We ran PET-MAD-S 1.6 (machine-learned potential) on PdHg (P213) and found that its formation energy is -0.14 eV per atom. When PdHg (P4/mmm) is measured, the formation enthalpy is -11.3 kcal/mol. We ran DFT-PBEsol on Mn₂Au₃Al (#99) and found that its formation energy is -0.09 eV per atom. When Ca₂CdSbBi (#36) is calculated with N12 (remark: doubtful: it includes the strain energy of another functional's geometry), the formation energy is -0.61 eV per atom. When Sr₃Cu₂Sn₄ (#12) is calculated with DFT-r2SCAN, the formation energy is -0.55 eV per atom. We ran DFT-HSE06 on Sr2P (R-3m) (remark: doubtful: it includes the strain energy of another functional's geometry) and found that its formation energy is -0.95 eV per atom. When Cd₈O₅SeTe₂ (#25) is calculated with DFT-r2SCAN, the formation energy is -0.86 eV per atom. We ran DFT-r2SCAN on Pd₄CoCu₃O₈ (#166) and found that its formation energy is -0.73 eV per atom. When In2GaAlSe6 (C2/c) is calculated with SevenNet-0+D3(BJ) (machine-learned potential), the formation energy is -0.62 eV per atom. When CaCoO₂ (#65) is calculated with DFT-HSE06 (remark: doubtful: it includes the strain energy of another functional's geometry), the formation energy is -2.14 eV per atom. When a nanosheet of KSnFI₂ (#11) (1-layer) is calculated with r2SCAN+D3(BJ), the formation energy is -1.69 eV per atom. We ran DFT-r2SCAN on Y₈FeSb₃Te₂Se₂ (#12) and found that its formation energy is -1.34 eV per atom. When ordered Co₃Ga₂Sn₁.₅Ge₀.₅ (#5) is calculated with DFT-r2SCAN, the formation energy is -0.02 eV per atom. We ran GAM on Mn2Hf2ZrS8 (C2) and found that its formation energy is -1.00 eV per atom. We ran DFT-r2SCAN on SrAuZn₂Sn (#107) and found that its formation energy is -0.49 eV per atom. We ran DFT-r2SCAN on Y3LuW4N12 (C2) and found that its formation energy is -1.24 eV per atom. When Pd₃ZnIn₂ (#123) is calculated with SevenNet-l3i5 (machine-learned potential) (remark: doubtful: it relaxed to a cell whose proportions differ from the given one's by over 8%), the formation energy is -0.52 eV per atom. We ran optB88-vdW on Zn3Hg2Se2Te3 (Imm2) (remark: doubtful: it includes the strain energy of another functional's geometry) and found that its formation energy is -0.36 eV per atom. When CaZnPH (R-3m) is calculated with PET-OMAD-S (machine-learned potential), the formation energy is -0.74 eV per atom. We ran DFT (LDA) on BaCaSb (P4/nmm) and found that its formation energy is -0.97 eV per atom. We ran PET-OMAD-S (machine-learned potential) on HgSnS (#156) and found that its formation energy is -0.25 eV per atom. When RhPt4 (R-3m) is calculated with DFT-r2SCAN, the formation energy is 0.00 eV per atom. When RbLiWO₄ (#82) is calculated with r2SCAN+D3(BJ), the formation energy is -2.41 eV per atom. We ran DFT-r2SCAN on RhAu₃Cu₄ (#12) and found that its formation energy is -0.03 eV per atom. We ran PET-OMat-S (machine-learned potential) on Zn₃SeTe₂ (#186) and found that its formation energy is -0.53 eV per atom.